Calculated properties

r2SCAN meta-GGA run on Si-doped polar orthorhombic HfO2 (Pca2₁) with Si on 6.25% of cation sites, stress-free, one Hf30Si2O64 SQS, monodomain, 1 = long axis, 3 = polarization direction with fluorite as the nonpolar reference (remark: not checked against measurements) finished: piezoelectric constant e33 = -2.08 C/m², piezoelectric constant e31 = -3.00 C/m², piezoelectric constant e32 = -1.56 C/m², piezoelectric constant e15 = -0.73 C/m², piezoelectric constant e24 = 0.64 C/m²
DFT-LDA run on zb-AlN supercell with Be substituted at 12.5% of the cation positions and 4.17% of the N positions emptied to compensate, fully relaxed, single Al42Be6N46 SQS (remark: not checked against measurements) finished: lattice constant a = 4.316 Å
HSE06 on r2SCAN geometries run on GaN:S (P63mc, [S] = 2.7×10²¹ cm⁻³, 6.25% of N sites), neutral dopants arranged periodically, fixed undoped r2SCAN cell, without spin-orbit interaction (remark: not checked against measurements; its carriers are neither clearly free nor bound; the conduction band edge is ill-defined) finished: shift on doping of the lowest level into which the conduction band edge splits = -0.460 eV, spectral weight of the lowest level into which the conduction band edge splits = 74 %, shift on doping of the second-lowest level into which the conduction band edge splits = 1.138 eV, spectral weight of the second-lowest level into which the conduction band edge splits = 20 %
HSE06 on r2SCAN geometries run on single interstitial Cu atom in a-HfAl2O5, charge state +2, E_F at midgap, averaged over the lowest-energy site of each cell (remark: not checked against measurements; a learned potential made the glass; the glass settled further in some cells) finished: solution energy (against a free Cu atom) = -1.84 eV
ωB97M-V//ωB97X-D3(BJ) run on gas-phase silylation Cu(Me-amd) + SiH4 → Cu(SiH3) + HMe-amd, HMe-amd: N,N'-dimethylacetamidine, Me-amd: N,N'-dimethylacetamidinate finished: Eckart tunneling factor at the highest transition state (100 °C) = 1, Eckart tunneling factor at the highest transition state (200 °C) = 1, Eckart tunneling factor at the highest transition state (300 °C) = 1, Eckart tunneling factor at the highest transition state (400 °C) = 1
transition-state theory on r2SCAN+rVV10 (no better than guessing on published processes) run on bare TiN(100) versus amorphous Si3N4 with 4.3 NH2 and 4.3 NH per nm², initial uptake of bis(cyclopentadienyl)ruthenium after the inhibitor aniline (100 Pa; a layer with a one-molecule gap in each cell wherever it stays), precursor at 10 Pa (remark: this method missed its lab check on sticking probabilities; first steps on ideal surfaces, not a film's selectivity; one patch of a glass that a learned potential made; the limits are for a further step that takes 1 s or no time; the slab has a lower form; this approach missed its lab check on selectivity; uptake on TiN(100) is rough) finished: lower limit of log10 of the uptake rate on TiN(100) over that on Si3N4 (150 °C) = 23.3, upper limit of log10 of the uptake rate on TiN(100) over that on Si3N4 (150 °C) = 25.2
RPBE//r2SCAN+rVV10 run on initially bare GaN(10-10), after replacing 1.0 N per nm² by 3 Cl each, removal of one surface atom as GaCl3(g), A = 0.99 nm² per surface cell (remark: not checked against measurements; an upper bound) finished: removal energy (at the easiest site found, with any ligands taken from the surface) = 3.52 eV
DLPNO-CCSD(T)/CBS//B3LYP-D4 plus ωB97M-V/SMD solvation run on reaction HCl + Si2H6 → SiH3Cl + SiH4 in aqueous solution, 1 mol dm⁻³ in pure water, undissociated forms, no explicit solvent (remark: checked against only a few measurements) finished: Gibbs energy of reaction at 25 °C = -85.0 kJ/mol
r2SCAN+rVV10 run on Ge(001)-2x1:H, reaction Si2H6(g) + H* → SiH3* + SiH4(g) (exchange with a surface group; the two bonds swap partners) at a surface Ge atom, lateral cell area of 2.56 nm² finished: length of the new Si-Ge bond in the product = 2.37 Å
r2SCAN-D4//ωB97X-D3(BJ) run on the gas-phase ion-pair formation e⁻ + AlH(NMe2)2 → AlH(NMe2)⁺ + NMe2⁻ + e⁻ (remark: not checked against measurements) finished: thermochemical threshold energy at 0 K = 10.01 eV
ωB97X-D3(BJ) run on the transition state of the gas-phase protolysis SiCl(CH3)3 + HCOOH → Si(CH3)3(OCHO) + HCl, singlet path finished: Si-Cl distance (breaking bond) = 2.42 Å, Si-Cl Mayer bond order (breaking bond) = 0.62, H-O distance (breaking bond) = 1.03 Å, H-O Mayer bond order (breaking bond) = 0.77, Si-O distance (forming bond) = 2.04 Å, Si-O Mayer bond order (forming bond) = 0.48
r2SCAN+rVV10 with HSE06 band edges run on alpha-As2Te3 in C2/m, substitutional F on the Te site, Wyckoff letter i, multiplicity 4, first shell of 3 As, mean neighbour distance 2.82 Å, atoms exchanged with the pure elements (remark: not checked against measurements) finished: formation energy with Fermi level in mid gap = -2.19 eV, most stable charge with Fermi level in mid gap = 1 e
r2SCAN on r2SCAN+rVV10 geometries run on a free-standing (111) film of 5 cation layers cut from cubic (Fm-3m) HfO2, at +1.5% biaxial strain, bare, held to its symmetry (remark: not checked against measurements; keeps its phase only while its symmetry is held) finished: surface energy (mean of both faces, relative to the equally strained crystal) = 1.23 J/m², energy relative to the bulk monoclinic (P21/c) phase without strain = 592.3 meV per cation, magnitude of the difference between its faces' vacuum levels = 0.00 eV
ωB97M-V//ωB97X-D3(BJ) run on gaseous NF2Cl, name: chlorodifluoroamine finished: Cl 3p share of the extra electron's orbital in the fragmented anion = 96 %, root-mean-square radius of the extra electron's orbital in the fragmented anion = 1.3 Å
r2SCAN meta-GGA run on wurtzite AlN with In on 16.7% of the cation sites, (0001) film at -2% biaxial strain, one quasi-random Al40In8N48 cell, uniform polarization reversal through the layered hexagonal structure (remark: the same calculation in r2SCAN+rVV10 missed its lab check; real films switch at far lower fields) finished: intrinsic coercive field from the path's steepest slope (forward) = 52.9 MV/cm, intrinsic coercive field from the path's steepest slope (backward) = 52.9 MV/cm
PBEsol + Boltzmann transport with a constant relaxation time run on rhombohedral Mo6SbS8 in R-3, r2SCAN-relaxed structure (remark: the same calculation in r2SCAN missed its lab check on Hall coefficients for a constant mean free path; a component's sign depends on the scattering that is assumed; so anisotropic that a polycrystal's value can lie far from the mean) finished: ordinary weak-field Hall coefficient at 295 K (negative if electron-like) (field along a) = -1.18 ×10⁻¹⁰ m³/C, ordinary weak-field Hall coefficient at 295 K (negative if electron-like) (field along c) = -0.960 ×10⁻¹⁰ m³/C, ordinary weak-field Hall coefficient at 295 K (negative if electron-like) (averaged over directions) = -1.10 ×10⁻¹⁰ m³/C
r2SCAN on r2SCAN+rVV10 geometries run on organosilicate glass (SiCOH) with one methyl group to each Si (modelled as Si22C22O33H66), reaction Si-O + HF → Si-F + H-O of one molecule with one Si-O bond, at one 1.63 Å bond picked as typical, with the attacked Si bonded to 3 O and 1 C, and the leaving O to 2 Si at an angle of 133° to the bond (remark: barely checked against measurements; the glass is a bond-switching model; probably about 0.2 eV too low, to judge by coupled cluster on molecules) finished: transition-state energy (relative to the free gas and the empty glass) = 1.02 eV, activation barrier (from the molecule's lowest state beside the bond) = 1.17 eV
PBE0-D3(BJ)//ωB97X-D3(BJ) run on gas-phase dissociative attachment (e + IrCl(OH) → OH + IrCl⁻) (remark: not checked against measurements; a ground state's spin is unsure) finished: thermochemical threshold energy at 0 K = 1.96 eV
r2SCAN meta-GGA run on molybdenite (MoS2) in P63/mmc, H interstitial paired with substitutional P on the S site, 2H polytype, at the measured lattice, charge 0, atom: Mo with 1 P at 2.37 Å and 5 S at 2.40 to 2.42 Å, 2.4 Å from the defect finished: Bader charge of Mo (ground state) = 1.17 e, change in the Bader charge of Mo (from the perfect crystal) = -0.07 e
LAK on r2SCAN geometries run on a-InGaO (In:Ga = 2:1), Ga atom (bonded to 4 O; 2.69 Å from the defect) at interstitial H (charge -1; as H on metal; nearest metals In at 1.9 Å, In at 2.0 Å, In at 2.4 Å, Ga at 2.7 Å and Ga at 3.2 Å) (remark: such values missed their lab check; a learned potential made the glass; usually not the lowest form at this charge) finished: quadrupole coupling C_Q of ⁷¹Ga = 21.5 MHz
r2SCAN-D4/SMD//B3LYP-D4 with 12 explicit outer waters run on the aqueous equilibrium [Cu(H2O)4]⁺ + C3H5NO2S²⁻ ⇌ [Cu(C3H5NO2S)(H2O)]⁻ + 3 H2O, ligand, in any protonation state: L-cysteinate (remark: the same calculation in ωB97M-V/SMD missed its lab check; the method's mean absolute error on like measurements is 1.9 log units) finished: log10 of the binding constant at 25 °C = 15.2
DFT-LDA run on rutile TiO2 with 2 Ga for Ti and 1 O vacancy in 8 formula units, lowest arrangement found, (110) film clamped to the lattice of RuO2, space group P1, the ideal rutile cell's axes a ≤ b, single domain at 0 K and fixed strain (remark: the same calculation in r2SCAN+rVV10 missed its lab check; for one orientation of the dopants; the cell is polar, so this may be a frozen ferroelectric's response; undoped rutile TiO2 comes out much too soft) finished: mean static permittivity = 71.3, static permittivity normal to the film = 74.1, static permittivity along a = 60.7, static permittivity along b = 83.1, static permittivity along c = 70.0
ωB97M-V//ωB97X-D3(BJ) run on gas-phase dissociation NbF5(NH3)⁻ → NbF4(NH3)⁻ (as loosely held pieces) + F (remark: not checked against measurements) finished: dissociation energy at 0 K = 5.93 eV
r2SCAN+rVV10 run on α-cristobalite SiO2(101) with a single-silanol density of 4.9 nm⁻², band of the Hf-Cl stretch of Cl bonded to Hf (the lower in wavenumber of 2 such; one mode per cell) at the reacting site after the step O-HfCl3* + N2H4 → O-HfCl2(NHNH2)* + HCl (earlier: HfCl4 binds at O-H and loses Cl as HCl), A_cell = 1.6 nm² (remark: not checked against measurements; the product may have lower forms; less sure, as it couples to atoms that were held) finished: infrared intensity (per cell, field normal to the surface) = 4.7 km/mol
transition-state theory on ωB97M-V//r2SCAN+rVV10 run on otherwise H-passivated 4H-SiC(0001) surface with bilayer-high steps, reaction C2H4(g) → C2H4* (addition to dangling bonds; one C atom bonds to each site) at two neighbouring atoms of a step's edge (bare C and bare C), lateral cell area of 2.62 nm² (remark: r2SCAN+rVV10 missed its lab check on barriers; a spin crossing wasn't calculated; a structure isn't fully relaxed; its electronic state is in doubt) finished: log10 of the rate of crossing the barrier in s⁻¹ (from the gas at 1 Torr, per free site, 1100 °C) = 1.6, log10 of the rate of crossing the barrier in s⁻¹ (from the gas at 1 Torr, per free site, 1350 °C) = 1.9, log10 of the rate of crossing the barrier in s⁻¹ (from the gas at 1 Torr, per free site, 1600 °C) = 2.1
r2SCAN meta-GGA run on zinc blende SiGe, O interstitial paired with the F interstitial, an ordered alloy, charge -1, Cs symmetry, atom: the defect's F, with 1 Si as neighbours (remark: the defect has a further local mode, which wasn't calculated) finished: single-atom (Einstein) wavenumber (stiffest axis, with all other atoms held) = 388 cm-1, single-atom (Einstein) wavenumber (middle axis, with all other atoms held) = 284 cm-1, single-atom (Einstein) wavenumber (softest axis, with all other atoms held) = 224 cm-1
rev-vdW-DF2 run on Al(CH3)3* dissociation into Al(CH3)2* and CH3* on Co(0001) (remark: this method missed its lab check; it probably has a faster way to split; no saddle, as the path falls straight to the products; a reactant or product has no intact minimum) finished: energy of the proposed path's top relative to the gas-phase reactant = -1.38 eV
LAK on r2SCAN geometries run on a-GaZnO (Ga:Zn = 1:2), O atom (bonded to 3 Ga; 2.58 Å from the defect) at an O vacancy (charge 0; the missing O was bonded to 1 Ga and 2 Zn; nearest metals Ga at 1.5 Å, Zn at 1.6 Å, Zn at 2.0 Å, Ga at 3.1 Å and Zn at 3.6 Å) (remark: such values missed their lab check; a learned potential made the glass) finished: quadrupole coupling C_Q of ¹⁷O = 4.19 MHz
LAK on r2SCAN geometries run on low-density amorphous structure of InGaZnO4 at 5.53 grams per cubic centimetre, In atom (bonded to 4 O and 1 H; to 5 O without the defect; 1.90 Å from the defect) at an O vacancy holding one H (charge +1; as H on metal; the missing O was bonded to 1 In, 1 Ga and 1 Zn; nearest metals Zn at 1.9 Å, In at 2.1 Å, Ga at 2.7 Å, Zn at 3.4 Å and Zn at 3.4 Å) (remark: such values missed their lab check, which had only other elements; a learned potential made the glass; includes a lasting rearrangement of the glass) finished: quadrupole coupling C_Q of ¹¹⁵In = -265 MHz
rev-vdW-DF2 run on Ru2Si3 in Pbcn finished: highest phonon frequency, without LO-TO splitting = 500 cm-1, zero-point energy = 0.050 eV/atom, vibrational entropy at 298 K per mole of formula units = 114.4 J/(mol K)
transition-state theory on rev-vdW-DF2//r2SCAN+rVV10 run on pristine Ru(0001), reaction Ti(NMe2)4 → C8H23N4Ti* + H* (by C-H scission; Ti(NMe2)4 = tetrakis(dimethylamido)titanium) at a full inhibitor layer of (dimethylamino)trimethylsilane (bound by SiMe3(NMe2) → SiC5H14N* + ½ H2; 1.9 per nm²), less one molecule per cell,, 10 Pa gas pressure, 1.57 nm² cell (remark: not checked against measurements; an unconfirmed saddle; the inhibitors move aside, over an unknown barrier; with estimated vibrations) finished: log10 of the reverse rate constant in s⁻¹ (250 °C) = 4.1, log10 of the reaction probability per collision (250 °C) = 0.0
GGA-PBEsol run on layered hexagonal (held flat) AlN with Ca on 8.33% of the cation sites and Ti on 8.33% of the cation sites, stress-free, one quasi-random Al40Ca4Ti4N48 cell (remark: not checked against measurements) finished: lattice constant a = 3.371 Å, lattice constant c = 4.223 Å